Calculated properties

transition-state theory on rev-vdW-DF2//r2SCAN+rVV10 run on clean Mo(110), bis(acetylacetonato)dioxomolybdenum adsorbed on a full inhibitor layer of acetic acid (bound by AcOH → C2H3O* + O* + ½ H2; 3.9 per nm²), 1.54 nm² cell (remark: not checked against measurements; with estimated vibrations) finished: Arrhenius activation energy of molecular desorption (250 °C) = 2.41 eV, log10 of the rate constant of molecular desorption in s⁻¹ (150 °C) = -6.5, log10 of the rate constant of molecular desorption in s⁻¹ (250 °C) = -1.0, log10 of the rate constant of molecular desorption in s⁻¹ (350 °C) = 2.7
transition-state theory on optB88-vdW//r2SCAN+rVV10 run on amorphous Si3N4 with 4.3 NH2 and 4.3 NH per nm², (2,4-dimethylpentadienyl)(ethylcyclopentadienyl)ruthenium adsorbed on a full inhibitor layer of acetic acid (bound by AcOH + NH2* → C2H3O2* + NH3; 4.3 per nm²), less one molecule per cell,, 1.16 nm² cell (remark: not checked against measurements; one patch of a glass that a learned potential made; the slab has a lower form; with estimated vibrations) finished: Arrhenius activation energy of molecular desorption (250 °C) = 1.15 eV, log10 of the rate constant of molecular desorption in s⁻¹ (150 °C) = 5.2, log10 of the rate constant of molecular desorption in s⁻¹ (250 °C) = 7.9, log10 of the rate constant of molecular desorption in s⁻¹ (350 °C) = 9.6
transition-state theory on rev-vdW-DF2//r2SCAN+rVV10 run on clean W(110), trimethylaluminium adsorbed on a full inhibitor layer of aniline (bound by aniline → C6H6N* + ½ H2; 2.0 per nm²), less one molecule per cell,, 1.48 nm² cell (remark: not checked against measurements; with estimated vibrations) finished: Arrhenius activation energy of molecular desorption (250 °C) = 1.89 eV, log10 of the rate constant of molecular desorption in s⁻¹ (150 °C) = -3.2, log10 of the rate constant of molecular desorption in s⁻¹ (250 °C) = 1.1, log10 of the rate constant of molecular desorption in s⁻¹ (350 °C) = 4.0
transition-state theory on optB88-vdW//r2SCAN+rVV10 run on clean Cu(111), (cyclopentadienyl)tris(dimethylamido)hafnium adsorbed on a full inhibitor layer of butyl(dimethylamino)dimethylsilane (bound by SiMe2(nBu)(NMe2) → SiC8H20N* + ½ H2; 1.3 per nm²), less one molecule per cell,, 1.48 nm² cell (remark: not checked against measurements; with estimated vibrations) finished: Arrhenius activation energy of molecular desorption (250 °C) = 1.29 eV, log10 of the rate constant of molecular desorption in s⁻¹ (150 °C) = 3.7, log10 of the rate constant of molecular desorption in s⁻¹ (250 °C) = 6.6, log10 of the rate constant of molecular desorption in s⁻¹ (350 °C) = 8.6
transition-state theory on r2SCAN+rVV10 run on amorphous HfO2 with 6.7 OH per nm², trimethylgallium adsorbed, 1.19 nm² cell (remark: not checked against measurements; one patch of a glass that a learned potential made) finished: Arrhenius activation energy of molecular desorption (250 °C) = 1.06 eV, log10 of the prefactor of molecular desorption in s⁻¹ (250 °C) = 18.1, log10 of the rate constant of molecular desorption in s⁻¹ (150 °C) = 5.4, log10 of the rate constant of molecular desorption in s⁻¹ (250 °C) = 7.8, log10 of the rate constant of molecular desorption in s⁻¹ (350 °C) = 9.4, log10 of the rate constant of molecular desorption in s⁻¹ (450 °C) = 10.6
transition-state theory on HSE06-D3(BJ)//r2SCAN+rVV10 run on amorphous SiO2 with 4.1 OH per nm², RuO4 adsorbed on a full inhibitor layer of pivalic acid (bound by tBuCOOH + OH* → C5H9O2* + H2O; 2.8 per nm²), less one molecule per cell,, 1.45 nm² cell (remark: not checked against measurements; one patch of a glass that a learned potential made; the slab has a lower form; with estimated vibrations) finished: Arrhenius activation energy of molecular desorption (250 °C) = 0.49 eV, log10 of the rate constant of molecular desorption in s⁻¹ (150 °C) = 9.6, log10 of the rate constant of molecular desorption in s⁻¹ (250 °C) = 10.7, log10 of the rate constant of molecular desorption in s⁻¹ (350 °C) = 11.5
transition-state theory on HSE06-D3(BJ)//r2SCAN+rVV10 run on amorphous WO₃, OH coverage 4.1 nm⁻² (native WOx model), tricarbonyl(2,3-dimethylbutadiene)ruthenium adsorbed, 1.46 nm² cell (remark: not checked against measurements; one patch of a glass that a learned potential made) finished: Arrhenius activation energy of molecular desorption (250 °C) = 0.59 eV, log10 of the rate constant of molecular desorption in s⁻¹ (150 °C) = 11.2, log10 of the rate constant of molecular desorption in s⁻¹ (250 °C) = 12.6
transition-state theory on optB88-vdW//r2SCAN+rVV10 run on bare Ru(0001), tetrakis(dimethylamido)hafnium adsorbed on a full inhibitor layer of hexafluoroacetylacetone (enol) (bound by Hhfac → C5HO2F6* + ½ H2; 2.5 per nm²), less one molecule per cell,, 1.57 nm² cell (remark: not checked against measurements; with estimated vibrations) finished: Arrhenius activation energy of molecular desorption (250 °C) = 1.79 eV, log10 of the rate constant of molecular desorption in s⁻¹ (150 °C) = 2.2, log10 of the rate constant of molecular desorption in s⁻¹ (250 °C) = 6.3, log10 of the rate constant of molecular desorption in s⁻¹ (350 °C) = 9.1